GeC (Imm2) by HSE03 => volume 12.1 Å³ per atom